DFT results

crystal  space group  theory  result
monoclinic CsB2F7  C2, monoclinic  DFT-PBE  average volume per atom 19.0 A^3/atom
rhombohedral Co4Pd3Pt  R-3m, rhombohedral  DFT-r2SCAN  largest atomic magnetic moment 2.15 μB; saturation magnetization 0.99 T; absolute DOS spin polarization at EF 74 %; ferromagnetic stabilization energy relative to the lowest competing magnetic order 64 meV per magnetic atom